1. F at an interstitial site in low-density amorphous InGaZnO$_4$, ρ = 5.53 g cm⁻³, site average: HSE06 + transition-state theory with r2SCAN prefactors (remark: a learned potential made the glass; not checked against measurements; a lower hop is often missed; one hop doesn't show how mobile it is) lg of the lowest-barrier F migration-hop rate in s⁻¹, charge -1, at 100 °C -2.0, lg of the lowest-barrier F migration-hop rate in s⁻¹, charge -1, at 250 °C 2.2, lg of the lowest-barrier F migration-hop rate in s⁻¹, charge -1, at 400 °C 4.6
2. two H trapped at one O vacancy in amorphous Ga–Zn–O with an Ga:Zn cation ratio of 1:1, site average: HSE06 (relaxed in HSE06) + transition-state theory with r2SCAN prefactors (remark: a learned potential made the glass; not checked against measurements) log₁₀(k/s⁻¹), 2 M–H → M–H + hydroxyl via the lowest barrier, charge state 0, 100 °C -5.8, log₁₀(k/s⁻¹), 2 M–H → M–H + hydroxyl via the lowest barrier, charge state 0, 250 °C -0.5, log₁₀(k/s⁻¹), 2 M–H → M–H + hydroxyl via the lowest barrier, charge state 0, 400 °C 2.6
3. F on O's site in amorphous In-Zn oxide (In:Zn = 1:3), mean over sites: HSE06 (relaxed in HSE06) + transition-state theory with r2SCAN prefactors (remark: a learned potential made the glass; not checked against measurements; a lower hop is often missed; one hop doesn't show how mobile it is) lg of the lowest-barrier F migration-hop rate in s⁻¹, charge +1, at 100 °C -9.1, lg of the lowest-barrier F migration-hop rate in s⁻¹, charge +1, at 250 °C -2.8, lg of the lowest-barrier F migration-hop rate in s⁻¹, charge +1, at 400 °C 0.7
4. an interstitial H2 molecule in amorphous In-Ga-Zn oxide (In:Ga:Zn = 1:4:1), mean over sites beside voids: DD-PBE0 + transition-state theory with r2SCAN prefactors (remark: a learned potential made the glass; not checked against measurements) log10 of the hop frequency (s⁻¹) of H$_2$ over its lowest migration barrier at 100 °C, q = 0 -2.6, log10 of the hop frequency (s⁻¹) of H$_2$ over its lowest migration barrier at 250 °C, q = 0 1.7, log10 of the hop frequency (s⁻¹) of H$_2$ over its lowest migration barrier at 400 °C, q = 0 4.1
5. interstitial N$_2$ in amorphous In-Zn-O (In:Zn = 1:5), averaged over sites bordering voids: DD-PBE0 + transition-state theory with r2SCAN prefactors (remark: a learned potential made the glass; not checked against measurements; a lower hop is often missed; one hop doesn't show how mobile it is) log10 of the hop frequency (s⁻¹) of N$_2$ over its lowest migration barrier at 100 °C, q = 0 -7.9, log10 of the hop frequency (s⁻¹) of N$_2$ over its lowest migration barrier at 250 °C, q = 0 -1.8, log10 of the hop frequency (s⁻¹) of N$_2$ over its lowest migration barrier at 400 °C, q = 0 1.5
6. an interstitial O2 molecule in amorphous Ga-Zn oxide (Ga:Zn = 1:2), mean over sites beside voids: DD-PBE0 + transition-state theory with r2SCAN prefactors (remark: a learned potential made the glass; not checked against measurements; it may sooner change its charge at most sites; a lower hop is often missed; one hop doesn't show how mobile it is) log10 of the hop frequency (s⁻¹) of O$_2$ over its lowest migration barrier at 100 °C, q = 0 -9.1, log10 of the hop frequency (s⁻¹) of O$_2$ over its lowest migration barrier at 250 °C, q = 0 -3.1, log10 of the hop frequency (s⁻¹) of O$_2$ over its lowest migration barrier at 400 °C, q = 0 0.2
7. interstitial O in amorphous In-Ga oxide (In:Ga = 2:1), mean over sites: DD-PBE0 + transition-state theory with r2SCAN prefactors (remark: a learned potential made the glass; not checked against measurements; it may sooner change its charge at some sites; a lower hop is often missed) log10(rate/s⁻¹) of the lowest-barrier onward hop of the spare oxide ion, q = -2, T = 100 °C 2.1, log10(rate/s⁻¹) of the lowest-barrier onward hop of the spare oxide ion, q = -2, T = 250 °C 5.3, log10(rate/s⁻¹) of the lowest-barrier onward hop of the spare oxide ion, q = -2, T = 400 °C 7.0
8. F on O's site in amorphous In-Ga-Zn oxide (In:Ga:Zn = 2:1:2), mean over sites: HSE06 + transition-state theory with r2SCAN prefactors (remark: a learned potential made the glass; not checked against measurements; a lower hop is often missed; one hop doesn't show how mobile it is) lg of the lowest-barrier F migration-hop rate in s⁻¹, charge +1, at 100 °C -6.5, lg of the lowest-barrier F migration-hop rate in s⁻¹, charge +1, at 250 °C -0.8, lg of the lowest-barrier F migration-hop rate in s⁻¹, charge +1, at 400 °C 2.3